DFT results

compound  symmetry  theory  result
CsZnSbTe3  #63  r2SCAN+rVV10  real dielectric function ε_1(633 nm) 12; Im(ε) at 633 nm 4.5
HfRh6Ga5  #65  r2SCAN  minimum Rh–Ga interatomic distance 2.57 angstrom; minimum Hf–Rh interatomic distance 2.69 angstrom